Simulation summary

| Crystal | Symmetry | Functional | Remark | Total magnetic moment per atom [μB per atom] |
|---|---|---|---|---|
| cubic Mg₂Ge₃O₈ | P4₃32, cubic | r2SCAN | - | 0.00 |
| Zr2CuSi2 | C2/m | r2SCAN+rVV10 | - | 0.00 |
| orthorhombic BN | Fmm2, orthorhombic | HSE06+D3 | - | 0.00 |
| orthorhombic Ir₃B₂ | Fdd2, orthorhombic | PBEsol | - | 0.00 |
| hexagonal Hf₃Pd₂In₃ | P6̄2m, hexagonal | r2SCAN | - | 0.00 |
| orthorhombic Ba₂LaCu₄O₈ | Cmmm, orthorhombic | r2SCAN | - | 0.00 |
| tetragonal La₈Pt₁₇Sb₁₄ | I4cm, tetragonal | r2SCAN | - | 0.00 |
| Sc2CuSb4 | P-4m2 | r2SCAN+rVV10 | - | 0.00 |
| tetragonal CuGaSnS₄ | P4₁22, tetragonal | r2SCAN+rVV10 | - | 0.00 |
| Magnéli phase V5O9 | P-1 | r2SCANh | - | 0.50 |
| rhombohedral Ti₃Ni₄Ga₂ | R3̄m, rhombohedral | r2SCAN | - | 0.00 |
| cubic Pr₁₂Ni₆Cd | Im3̄, cubic | r2SCAN+rVV10 | 4f moments left out | 0.00 |
| cubic perovskite BaBiO₃ | - | r2SCAN+rVV10 | - | 0.00 |
| Fe7Ti5O18 | P1 | r2SCAN+U | - | 0.67 |
| monoclinic SbP₃O₉ | Cc, monoclinic | HSE06 | - | 0.00 |
| CuSbTe | C2/m | optB86b-vdW | - | 0.00 |